Calculated properties

r2SCAN+rVV10 fit to orders, mean field gives Cr2CCl2 (space group P-3m1, trigonal) (transition: Néel) a mean-field Néel temperature by the fit to orders of 2690 K.

r2SCAN+U fit to orders, mean field gives Ca4MnO5 (space group R-3m, rhombohedral) (transition: Néel) a mean-field Néel temperature by the fit to orders of 160 K.

r2SCAN fit to orders predicts that LiLaTc2O6 (space group R32) (transition: Néel) has a mean-field Néel temperature by the fit to orders of 1088 K, a Curie-Weiss temperature by the fit to orders of -1415 K, a magnon bandwidth by the fit to orders of 188 meV and a magnon speed by the fit to orders of 59.7 km/s.

r2SCAN+U+rVV10 fit to orders predicts that MnFe2O2F4 (space group P42/mnm, tetragonal) (transition: Néel) has a mean-field Néel temperature by the fit to orders of 622 K, a Curie-Weiss temperature by the fit to orders of -752 K, a magnon bandwidth by the fit to orders of 74 meV and a magnon speed by the fit to orders of 19.3 km/s.

r2SCAN+U fit to orders, mean field gives cubic perovskite potassium vanadium trifluoride (transition: Néel) a mean-field Néel temperature by the fit to orders of 140 K.

r2SCAN fit to orders gives Sr2GeTcO6 (space group P2/c, monoclinic) (transition: Néel) a mean-field Néel temperature by the fit to orders of 1315 K, a Curie-Weiss temperature by the fit to orders of -1622 K, a magnon bandwidth by the fit to orders of 253 meV and a magnon speed by the fit to orders of 94.2 km/s.

r2SCAN+U fit to orders predicts that Y2MnFeO6 (space group P21/c) (transition: Néel) has a mean-field Néel temperature by the fit to orders of 326 K, a Curie-Weiss temperature by the fit to orders of -353 K, a magnon bandwidth by the fit to orders of 43 meV and a magnon speed by the fit to orders of 15.1 km/s.

r2SCAN fit to orders predicts that Na2RuTaO6 (space group P21/c, monoclinic) (transition: Néel) has a mean-field Néel temperature by the fit to orders of 277 K, a Curie-Weiss temperature by the fit to orders of -741 K, a magnon bandwidth by the fit to orders of 88 meV and a magnon speed by the fit to orders of 51.3 km/s.

r2SCAN+U fit to orders, mean field predicts that K2CrOF5 (space group Cmcm) has a mean-field Néel temperature by the fit to orders of 1 K.

r2SCAN fit to orders predicts that Cs2Co2O5 (space group P-3c1, trigonal) (transition: Néel) has a mean-field Néel temperature by the fit to orders of 2415 K, a Curie-Weiss temperature by the fit to orders of -2296 K, a magnon bandwidth by the fit to orders of 339 meV and a magnon speed by the fit to orders of 111.0 km/s.

r2SCAN+U fit to orders, mean field gives KNiF4 (space group Cmcm) (transition: Néel) a mean-field Néel temperature by the fit to orders of 276 K.

r2SCAN+U+rVV10 fit to orders, mean field gives CsCoCl3 (cesium cobalt trichloride) (space group Pm-3m, cubic) a mean-field Néel temperature by the fit to orders of 254 K.

r2SCAN+U fit to orders gives RbMo2F7 (space group Fm-3m, cubic) (transition: Néel) a mean-field Néel temperature by the fit to orders of 352 K, a Curie-Weiss temperature by the fit to orders of -360 K, a magnon bandwidth by the fit to orders of 61 meV and a magnon speed by the fit to orders of 21.8 km/s.

r2SCAN fit to orders, mean field gives Rb3Mn4CuP4 (space group I4/mmm, tetragonal) (transition: Néel) a mean-field Néel temperature by the fit to orders of 1366 K.

r2SCAN fit to orders gives Mn2OCl2 (space group Fdd2) (transition: Néel) a mean-field Néel temperature by the fit to orders of 288 K, a Curie-Weiss temperature by the fit to orders of -597 K, a magnon bandwidth by the fit to orders of 44 meV and a magnon speed by the fit to orders of 16.6 km/s.

r2SCAN+U fit to orders, mean field gives rutile-type cobalt difluoride (transition: Néel) a mean-field Néel temperature by the fit to orders of 40 K.